| Compound | Symmetry | Method | Calculated minimum direct gap minus fundamental gap with the modified Becke–Johnson potential [eV] |
|---|---|---|---|
| RbGdCdSe3 | Cmcm | mBJ | 0.00 |
| CrN2 | P63/mmc | mBJ | 0.00 |